First-principles data

When interstitial H near the interface of HfO2 on In-terminated InAs(001) (1.3 Å into the InAs from interface 1, the upper cation-terminated (001) face of InAs against HfO2, bonded to 1 O at charge +1, bonded to 1 O at charge -1) is calculated with HISS (remark: one site in one model; one charge is only metastable; its depth differs with its charge; the same calculation in HSE06 missed its lab check), the Fermi level position above the InAs VBM where the stable charge state changes between +1 and 0 is 2.71 eV.
We ran TASK on an In dangling-bond defect (two In–As back bonds, one In–O) in the interfacial region of Al2O3 on In-terminated InAs(001) (0.5 Å into the InAs from interface 2, the lower cation-terminated (001) face of InAs against Al2O3) (remark: one site in one model; one charge is only metastable; a charge may be bound only by the small cell; the same calculation in HSE06 failed its lab check on Si and SiC) and found that its Fermi level position above the InAs VBM where the stable charge state changes between 0 and -1 is 1.60 eV.